First-principles data

1 ML H(fcc)/Ru(0001), C atom (in C8H21HfO4; bonded to 2 H, O and C; C-O 1.41 Å, C-C 1.52 Å; one of 3 alike) of reacted Hf(OEt)4 (turned into C8H21HfO4 (with H from the slab, on Ru)), adsorbate coverage of 0.63 per nm² | RPBE ΔSCF on r2SCAN+rVV10 geometries (remark: not checked against measurements; other products may be lower) | core-level C 1s binding-energy shift (relative to C bonded to 2 H, O and C in gaseous Hf(OEt)4, after adding the adsorbate-free surface's work function) -0.89 eV
a-Al2O3 with F coverage of 7.2 nm⁻², C atom (bonded to H and 2 C) of intact adsorbed hexafluoroacetylacetone (enol), adsorbate coverage of 0.90 per nm² | HSE06 ΔSCF on r2SCAN+rVV10 geometries (remark: not checked against measurements; one small patch, and a learned potential made the glass; the surface is metastable, as it has a lower form; less sure, as electrons probably drifted into a level that the hole pulls down) | C 1s XPS chemical shift with respect to gaseous hfacH (C bonded to H and 2 C) 0.17 eV
adsorbate-free Mo (110) facet, C atom (bonded to H and 2 C, and to Mo of the surface; C-C 1.44 to 1.46 Å, C-surface Mo 2.20 Å; one of 3 alike) of intact adsorbed PhSH, adsorbate coverage of 0.89 per nm² | PBEsol ΔSCF on r2SCAN+rVV10 geometries (remark: not checked against measurements; at best metastable, as a reacted form is lower) | core-level C 1s binding-energy shift (relative to C bonded to H and 2 C in gaseous PhSH, a mean over 3 such atoms, after adding the adsorbate-free surface's work function) -1.42 eV
bare C54-TiSi2(001), C atom (bonded to 3 H and N; C-N 1.47 Å; one of 4 alike) of intact adsorbed Sn(NMe2)4, coverage 0.64 per nm² | RPBE ΔSCF on r2SCAN+rVV10 geometries (remark: not checked against measurements; the thin slab distorts; the surface is metastable, as it has a lower form; partly dissociated, with a bond stretched by over 18%; at best metastable, as a reacted form is lower) | work-function-corrected C 1s binding energy shift (adsorbate-free surface Φ added) from C bonded to 3 H and N in tetrakis(dimethylamido)tin(IV) vapour -1.83 eV
SiO2 on the polar planes of SiC (4H polytype), C atom (bonded to 1 N at 1.53 Å and 3 Si at 1.95 to 1.98 Å; bonded to the added N; 1.4 Å into the 4H-SiC from the interface at the Si face (0001) of 4H-SiC) at a Si dangling bond (backed by three C) with N in place of the Si (charge +1; spin moment 1 μB; 1.2 Å into the 4H-SiC from the interface at the Si face (0001) of 4H-SiC) in a stack | HSE06 ΔSCF (remark: atoms' shifts narrowly missed their lab check; one small model of the interface; the mean of any spin-split line) | change in the same atom's C 1s binding energy on introducing the defect 2.26 eV
Si0.5Ge0.5(100)-(2×1), with one H on each dimer atom, C atom (in C5H3F6O2; bonded to 3 F and C; one of 2 alike) of reacted hexafluoroacetylacetone (enol) (turned into C5H3F6O2 (with H from the slab, on Si)), coverage 0.82 per nm² | r2SCAN ΔSCF on r2SCAN+rVV10 geometries (remark: not checked against measurements; one random arrangement of the alloy; other products may be lower) | core-level shift of C 1s with respect to the C bonded to 3 F and C in gaseous hexafluoroacetylacetone, averaged over 2 such atoms -1.92 eV | initial-state part of the C 1s shift (relative to C bonded to 3 F and C in gaseous Hhfac, a mean over 2 such atoms) -0.89 eV | final-state (screening) part of the C 1s shift (relative to C bonded to 3 F and C in gaseous Hhfac, a mean over 2 such atoms) -1.03 eV
amorphous HfO2 with 6.7 OH per nm², C atom (bonded to 3 H and C; one of 2 alike) of intact adsorbed SiH3(NEt2), coverage 0.84 per nm² | r2SCAN ΔSCF on r2SCAN+rVV10 geometries (remark: not checked against measurements; one small patch, and a learned potential made the glass) | core-level C 1s binding-energy shift (relative to C bonded to 3 H and C in gaseous SiH3(NEt2)) -1.04 eV | initial-state part of the C 1s shift (relative to C bonded to 3 H and C in gaseous SiH3(NEt2)) 0.16 eV | final-state (screening) part of the C 1s shift (relative to C bonded to 3 H and C in gaseous SiH3(NEt2)) -1.20 eV
a-SiO2 with F coverage of 4.1 nm⁻², C atom (bonded to 3 H and Hf) of intact adsorbed Hf(MeCp)2Me(OMe), adsorbate coverage of 0.69 per nm² | HSE06 ΔSCF on r2SCAN+rVV10 geometries (remark: not checked against measurements; one small patch, and a learned potential made the glass; the surface is metastable, as it has a lower form; partly dissociated, with a bond stretched by over 18%) | core-level C 1s binding-energy shift (relative to C bonded to 3 H and Hf in gaseous Hf(MeCp)2Me(OMe)) 0.35 eV